Computed values

Task: estimate the r2SCAN+rVV10 on r2SCAN geometries result for Al interstitial in a-Al2SiO5 (q = 0 e, averaged over the simulation cells) (remark: not checked against measurements; a learned potential made the glass; a lower path may be missing).
Answer: ΔE‡ for 10 Å migration from the lowest-energy site 3.08 eV

Task: estimate the DFT (r2SCAN) result for Mo interstitial in a-Si4O5N2 (q = +1 e, averaged over the simulation cells) (remark: not checked against measurements; a learned potential made the glass; a saddle is unconfirmed; an electronic state is unsure).
Answer: ΔE‡ for 10 Å migration from the lowest-energy site 2.45 eV

Q: What does r2SCAN+rVV10 on r2SCAN geometries give for an extra In atom in fluorosilicate glass (SiOF) with 7% F (charge +1, mean over cells) (remark: not checked against measurements; the glass is a bond-switching model)?
A: The ΔE‡ for 10 Å migration from the lowest-energy site is 1.07 eV.

Task: estimate the r2SCAN+rVV10 on r2SCAN geometries result for La interstitial in a-AlN (q = +1 e, averaged over the simulation cells) (remark: not checked against measurements; a learned potential made the glass; a lower path may be missing).
Answer: ΔE‡ for 10 Å migration from the lowest-energy site 4.92 eV

Q: What does DFT (r2SCAN) give for an extra Co atom in porous organosilicate glass (SiCOH) with two methyl groups to three Si (q = 0 e, averaged over the simulation cells) (remark: not checked against measurements; the glass is a bond-switching model; charge or spin leaves the guest in some cells; a saddle is unconfirmed; a lower path may be missing; an electronic state is unsure)?
A: The ΔE‡ for 10 Å migration from the lowest-energy site is 2.43 eV.

Q: What does DD-PBE0 on r2SCAN geometries give for Mg interstitial in a-Al2SiO5 (q = +2 e, averaged over the simulation cells) (remark: not checked against measurements; a learned potential made the glass; a lower path may be missing)?
A: The ΔE‡ for 10 Å migration from the lowest-energy site is 2.15 eV.

Q: What does HSE06 on r2SCAN geometries give for Ca interstitial in a-Si4O5N2 (q = 0 e, averaged over the simulation cells) (remark: not checked against measurements; a learned potential made the glass; a lower path may be missing)?
A: The ΔE‡ for 10 Å migration from the lowest-energy site is 2.61 eV.

Q: What does DD-PBE0 on r2SCAN geometries give for one excess Li atom in hydrogenated a-SiCN at 39 at.% H (q = 0 e, averaged over the simulation cells) (remark: not checked against measurements; the glass is a bond-switching model; charge or spin leaves the guest in some cells)?
A: The ΔE‡ for 10 Å migration from the lowest-energy site is 1.30 eV.